[HSE06] o-hafnium oxide (Pca2_1), substitutional Ti on the Hf site, net spin moment: 2 μB for charge +2, 1 μB for charge +1 (remark: the same atoms are lower as another defect; such energies were too low in their lab check): vertical transition energy for radiative electron capture, initial charge state +2 = 4.35 eV, vertical photoionisation energy for hole release from charge state +2 = 1.73 eV
[DD-r2SCAN] alpha-quartz silica, Ir interstitial, spin-polarized, total moment 0 μB at charge state -1 and 1 μB at charge state -2, not the lowest-energy structure but a metastable one at charge state -1 (remark: such values missed their lab check): vertical transition energy for radiative electron capture, initial charge state -1 = 1.15 eV, Franck-Condon photoionization energy for electron release from charge -2 = 4.35 eV, E_em for hole capture at q = -2 (vertical, if radiative) = 6.23 eV, vertical photoionisation energy for hole release from charge state -1 = 9.43 eV